We ran hybrid DFT (HSE06) on a neutral phosphorus-site vacancy (site 1 of 2) in barium cadmium pyrophosphate (space group P1̄) (44-atom cell, chemical potentials of the pure elements) and found that its formation energy is 11.2 eV. We ran DFT (r2SCAN) on a neutral germanium-site vacancy (site 2 of 2) in Si₂CGe (space group Pmc2₁) (simulation box of 32 atoms) and found that its mean outward shift of the defect site's first shell of neighbours is -0.177 Å and its largest shift of a host atom is 0.475 Å. We ran DFT (r2SCAN) on ordered In₀.₅Ga₀.₅P₀.₁₂₅Sb₀.₈₇₅ (space group Pm) and found that its lattice constant a is 6.254 Å, its lattice constant b is 4.426 Å and its lattice constant c is 17.69 Å. We ran SCAN on antimony replacing ruthenium in CsCl-type ruthenium monosilicide (space group Pm3̄m) (1 of 16 replaced) and found that its substitution energy is 7.4 eV.